DFT results

Crystal	Symmetry	Theory	Result
SrYAgS₃	P2₁/m	r2SCAN meta-GGA	formation enthalpy -1.86 eV/atom
Sc₂Os₅B₄	Pbam	r2SCAN meta-GGA	plasma frequency 1.61 eV; vF,rms 2.75 ×10⁵ m/s; bulk resistivity × electron mean free path 54.6 ×10⁻¹⁶ Ω m²; ħω_p,min 1.16 eV; maximum Drude plasma frequency 1.91 eV; ρλ product along the best axis 39.5 ×10⁻¹⁶ Ω m²